| formula | symmetry | theory | calculated band gap [eV] |
|---|---|---|---|
| CsKS | F-43m, no. 216 | TASK | 4.64 |